SrAg2GaSn (Imm2) | DFT (r2SCAN) | real part of the dielectric function at 633 nm: 0.69 | absorptive part ε2 of the complex permittivity for 633 nm light: 23
ZnCuZr4 (P4/mmm, #123) | DFT (r2SCAN) | real part of the dielectric function at 633 nm: -0.69 | absorptive part ε2 of the complex permittivity for 633 nm light: 22
Y5AsTe5 (C2/m) | r2SCAN+rVV10 | real part of the dielectric function at 633 nm: 6.4 | absorptive part ε2 of the complex permittivity for 633 nm light: 2.7
L12 zirconium trialuminide (Pm-3m, #221) | DFT (r2SCAN) | real part of the dielectric function at 633 nm: -0.04 | absorptive part ε2 of the complex permittivity for 633 nm light: 12
AuPt4Sr2As3 (P-4m2, #115) | DFT (r2SCAN) | real part of the dielectric function at 633 nm: 4.5 | absorptive part ε2 of the complex permittivity for 633 nm light: 16
Y2NiAs2 (P63/mmc) | DFT (r2SCAN) | real part of the dielectric function at 633 nm: 8.2 | absorptive part ε2 of the complex permittivity for 633 nm light: 11
ZnAg2 (P-3m1, #164) | DFT (r2SCAN) | real part of the dielectric function at 633 nm: -18 | absorptive part ε2 of the complex permittivity for 633 nm light: 5.9
Rh3Y4Ge (Pmm2, #25) | DFT (r2SCAN) | real part of the dielectric function at 633 nm: -2.9 | absorptive part ε2 of the complex permittivity for 633 nm light: 23
Ni5GeAs2 (Immm) | DFT (r2SCAN) | real part of the dielectric function at 633 nm: -6.6 | absorptive part ε2 of the complex permittivity for 633 nm light: 18
Cu3PdY2 (Pmm2, #25) | DFT (r2SCAN) | real part of the dielectric function at 633 nm: -10 | absorptive part ε2 of the complex permittivity for 633 nm light: 9.3
La3Cu11 (Immm) | DFT (r2SCAN) | real part of the dielectric function at 633 nm: -8.2 | absorptive part ε2 of the complex permittivity for 633 nm light: 15
Al3Y5C4 (P4/mbm, #127) | DFT (r2SCAN) | real part of the dielectric function at 633 nm: 10 | absorptive part ε2 of the complex permittivity for 633 nm light: 14
UGeSe (I4/mmm, #139) | DFT (r2SCAN) | real part of the dielectric function at 633 nm: 3.8 | absorptive part ε2 of the complex permittivity for 633 nm light: 12
AlIn3Nb12 (Pmmm, #47) | DFT (r2SCAN) | real part of the dielectric function at 633 nm: -2.9 | absorptive part ε2 of the complex permittivity for 633 nm light: 27
MoTa2Se6 (C2/m, #12) | r2SCAN+rVV10 | real part of the dielectric function at 633 nm: 12 | absorptive part ε2 of the complex permittivity for 633 nm light: 7.2
ZrTiAuN (Cmcm) | DFT (r2SCAN) | real part of the dielectric function at 633 nm: -1.4 | absorptive part ε2 of the complex permittivity for 633 nm light: 19
PdNiMg2 (P4/mmm, #123) | DFT (r2SCAN) | real part of the dielectric function at 633 nm: -7.3 | absorptive part ε2 of the complex permittivity for 633 nm light: 15
LaBaCl4 (C2/c, #15) | r2SCAN+rVV10 | real part of the dielectric function at 633 nm: 2.5 | absorptive part ε2 of the complex permittivity for 633 nm light: 2.9
rock salt yttrium(III) phosphide (Fm-3m, #225) | DFT (r2SCAN) | real part of the dielectric function at 633 nm: 7.9 | absorptive part ε2 of the complex permittivity for 633 nm light: 10
Al10Ru2Y (Cmcm, #63) | DFT (r2SCAN) | real part of the dielectric function at 633 nm: 10 | absorptive part ε2 of the complex permittivity for 633 nm light: 35
InPd2Y3 (P4/mmm, #123) | DFT (r2SCAN) | real part of the dielectric function at 633 nm: 0.33 | absorptive part ε2 of the complex permittivity for 633 nm light: 14
BaHfSe3 (P63/mmc) | r2SCAN+rVV10 | real part of the dielectric function at 633 nm: 8.5 | absorptive part ε2 of the complex permittivity for 633 nm light: 1.7
Mn4Cu3GdO12 (Im-3, #204) | r2SCAN+U | real part of the dielectric function at 633 nm: 6.0 | absorptive part ε2 of the complex permittivity for 633 nm light: 3.7
Ni9Cr2V (P4/mmm, #123) | DFT (r2SCAN) | real part of the dielectric function at 633 nm: -5.8 | absorptive part ε2 of the complex permittivity for 633 nm light: 40